[GGA-PBEsol] diffusion of the interstitial H along the Σ3 (111)[1-10] symmetric tilt grain boundary in CsCl-type NiAl (remark: not checked against measurements): segregation energy from the same defect in bulk NiAl (negative if bound) = -0.61 eV